DFT results

When ZrVS4 in C2/m is calculated with r²SCAN+rVV10, the calculated monolayer band gap in one spin channel is 0.73 eV.